Computed values

At the HSE06 level, a nickel atom occupying a lanthanum lattice site in hexagonal La₂O₃ (space group P-3m1) (charge -1, spin 1, about C3v symmetry, nucleus: La with 7 O at 2.35 to 2.82 Å, 5.38 Å from the atom with the most spin) (remark: hardly checked against measurements for such a metal; the isotropic part lacks core polarization) shows an isotropic HFCC for lanthanum-139 of 0.69 MHz and a lanthanum-139 axial hyperfine parameter b (with A∥ = a + 2b) of 0.37 MHz.
At the HSE06 level, La on Al's site next to Si on Al's site in alpha-Al2O3 (space group R-3c) (charge 0, spin 1/2, about C1 symmetry, nucleus: La with 9 O at 2.09 to 2.97 Å, part of the defect, 2.94 Å from the atom with the most spin) (remark: this charge is never the stable one; the isotropic part lacks core polarization) shows an isotropic HFCC for lanthanum-139 of 41.3 MHz and a lanthanum-139 axial hyperfine parameter b (with A∥ = a + 2b) of 4.17 MHz.